Compound & Space group & Case & Functional & Result \\
\hline
TcPt$_{15}$Se$_{16}$ & Fmmm & - & r²SCAN & V/N 21.8 Å³/atom \\
Pd$_{6}$CeCa$_{5}$ & Amm2 & - & r²SCAN & heat of formation -0.70 eV/atom \\
AlCr$_{2}$TiC$_{2}$ & P6$_{3}$/mmc & (10$\bar{1}$0) facet & r²SCAN & ΔE$_{ads}$ of undissociated H$_{2}$ at the r²SCAN level -0.30 eV \\
Nd$_{3}$B$_{2}$N$_{4}$ & Immm & (110) facet & r²SCAN & surface energy γ 1.21 J m⁻² \\